DFT results

NiZr2O5 in P2_1/c was studied in r2SCAN+U, where its E_form equals -3.13 eV/atom. Within r2SCAN, Ti2CrGe in F-43m is found to have a ρ of 6.02 g/cm³, an E_coh per atom of 4.52 eV/atom and a density of states at the Fermi energy of 0.026 per eV per atom.